First-principles data

compound	symmetry	theory	remark	highest phonon wavenumber at q = 0 (without LO–TO splitting) [cm^-1]
CdZn₃S₃Te	No. 8	PBEsol	without LO-TO splitting	302